First-principles data

## BaLaN4 [No. 5]
PET-OMAD-S (machine-learned potential) results
remark: without LO-TO splitting
highest phonon wavenumber at q = 0 (without LO–TO splitting): 1503 1/cm